DFT results

BaNiH$_4$ (Cmcm, orthorhombic) was studied in DFT (r2SCAN) (remark: the crystal is unstable), where its ΔE for H$_2$ release equals 0.06 eV per molecule.
Within DFT (r2SCAN), Ca$_2$OsH$_6$ (Fm$\bar{3}$m, cubic) is found to have a ΔE for H$_2$ release of 2.12 eV per molecule and a relative mass loss Δm/m$_0$ for the first H$_2$ release step of 2.19 %.
Within DFT (r2SCAN), Cs$_2$SiH$_6$ (Fm$\bar{3}$m, cubic) is found to have a ΔE for H$_2$ release of 0.68 eV per molecule and a relative mass loss Δm/m$_0$ for the first H$_2$ release step of 1.68 %.
KAlH$_4$ (potassium tetrahydroaluminate) (P4/mmm, tetragonal) was studied in DFT (r2SCAN) (remark: the crystal is unstable), where its ΔE for H$_2$ release equals 0.20 eV per molecule.
Within DFT (r2SCAN), BeAlH$_5$ (P2$_1$, monoclinic) (remark: the crystal is unstable) is found to have a ΔE for H$_2$ release of 0.12 eV per molecule.
Ba$_2$Mg$_3$H$_{10}$ (C2/m, monoclinic) was studied in DFT (r2SCAN), where its ΔE for H$_2$ release equals 0.93 eV per molecule and its relative mass loss Δm/m$_0$ for the first H$_2$ release step equals 0.38 %.
Within DFT (r2SCAN), alpha-LiAlH4 (P21/c) (remark: the crystal is unstable) is found to have a ΔE for H$_2$ release of 0.06 eV per molecule.
LiMgAlH$_6$ (P321, trigonal) was studied in DFT (r2SCAN), where its ΔE for H$_2$ release equals 0.34 eV per molecule and its relative mass loss Δm/m$_0$ for the first H$_2$ release step equals 3.14 %.
Within DFT (r2SCAN), Sc4H7 (P-43m) (remark: the crystal is unstable) is found to have a ΔE for H$_2$ release of 2.21 eV per molecule.
Within DFT (r2SCAN), BaMgH$_4$ (Cmcm, orthorhombic) (remark: the crystal is unstable) is found to have a ΔE for H$_2$ release of 0.91 eV per molecule.
MgAlH$_5$ (C222$_1$, orthorhombic) was studied in DFT (r2SCAN) (remark: the crystal is unstable), where its ΔE for H$_2$ release equals 0.14 eV per molecule.
Within DFT (r2SCAN), LiCaNiH$_6$ (F$\bar{4}$3m, cubic) (remark: the crystal is unstable) is found to have a ΔE for H$_2$ release of -0.46 eV per molecule.
SrAlH$_5$ (Pbcm, orthorhombic) was studied in DFT (r2SCAN) (remark: the crystal is unstable), where its ΔE for H$_2$ release equals 0.38 eV per molecule.
Within DFT (r2SCAN), tetragonal dimagnesium cobalt pentahydride is found to have a ΔE for H$_2$ release of 0.96 eV per molecule and a relative mass loss Δm/m$_0$ for the first H$_2$ release step of 4.48 %.
Rb$_2$KMg$_3$H$_9$ (P6$_3$/mmc, hexagonal) was studied in DFT (r2SCAN) (remark: the crystal is unstable), where its ΔE for H$_2$ release equals 1.00 eV per molecule.
Rb$_2$AlH$_5$ (P4/mmm, tetragonal) was studied in DFT (r2SCAN), where its ΔE for H$_2$ release equals 0.96 eV per molecule and its relative mass loss Δm/m$_0$ for the first H$_2$ release step equals 0.99 %.